formula & symmetry & case & functional & remark & result \\
\hline
monoclinic Ca4IrCu & C2/c, No. 15 & V_Cu^0, pure-element reservoirs, 24-atom supercell & PBEsol & - & defect formation energy 0.11 eV \\
tetragonal Y3Pd12Ag & P4/mmm, No. 123 & V_Pd^0 (site 1 of 5), pure-element reservoirs, 32-atom supercell & LDA & doubtful: it includes the strain energy of another functional's geometry & defect formation energy 1.96 eV \\
tetragonal Mg4Zr5 & I4/mmm, No. 139 & - & PET-OMat-S (machine-learned potential) & - & bulk modulus 60 GPa \\
orthorhombic Y6Au5Sn & Cmmm, No. 65 & (010) facet, d_slab = 22.8 Å & vdW-DF2 & doubtful: it includes the strain energy of another functional's geometry & surface energy 0.82 J/m2 \\
hexagonal Co6BSi2 & P-62m, No. 189 & - & PBEsol & - & energy of formation -0.41 eV/atom \\
rhombohedral Ti3CoS6 & R-3, No. 148 & V_S^0, 30-atom supercell & GFN1-xTB (tight binding) & doubtful: it relaxed to a cell whose proportions differ from the given one's by over 8% & density of states within about 0.4 eV of the Fermi level 1.904 states/eV per atom \\
trigonal Mo3MnGa2C2 & P3m1, No. 156 & - & PET-OMat-S (machine-learned potential) & without LO-TO splitting & top optical phonon 592 cm-1 \\
MgCd4S2Te3 & R3m & (11-20) surface, 4.4 Å film & BEEF-vdW & - & ionization energy 5.93 eV \\
orthorhombic TiIrO4 & Pmn2_1, No. 31 & (010) facet, d_slab = 9.1 Å & r2SCAN & - & surface energy 1.10 J/m2 \\
monoclinic ZrSn2PtS8 & C2/m, No. 12 & Bi_Sn, site fraction 1/4 & HSE06 & - & calculated widest gap near the Fermi level 0.327 eV; calculated gap between filled and empty levels 0.000 eV \\
H8N2ClF & F-43m & - & vdW-DF3-opt2 & doubtful: the cell and its end members may not have kept one structure & energy of mixing from H4NF and H4NCl in the P-43m structure 41.51 meV/atom \\
tetragonal Mn3FeCo4 & P4/mmm, No. 123 & Co_Fe^0, 32-atom supercell & r2SCAN & - & density of states within about 0.4 eV of the Fermi level 0.600 states/eV per atom; spin polarisation near the Fermi level 54.97 %; net spin moment of the cell 69.25 μB; largest spin moment on one atom 3.257 μB \\
trigonal AsTe2 & P-3m1, No. 164 & (10-10) facet, d_slab = 14.3 Å & HSE06 & doubtful & density of states within about 0.2 eV of the Fermi level 0.446 states/eV per atom \\
monoclinic Cu2HgGeTeS3 & Cm, No. 8 & - & r2SCAN & - & mean distance from S to its 4 nearest neighbours 2.380 Å; mean distance from Te to its 4 nearest neighbours 2.617 Å \\
tetragonal La5AgIn4 & P4/mmm, No. 123 & - & PBEsol & - & density of states within about 0.2 eV of the Fermi level 0.903 states/eV per atom; shear modulus (Hill average) 18.15 GPa; Young's modulus (Hill average) 48.56 GPa; elastic constant C11 59.60 GPa; elastic constant C12 37.58 GPa; elastic constant C13 54.27 GPa \\
hexagonal V4AuAlC2 & P-6m2, No. 187 & v_C^0, 32-atom supercell & r2SCAN+SOC & - & density of states within about 0.4 eV of the Fermi level 0.644 states/eV per atom \\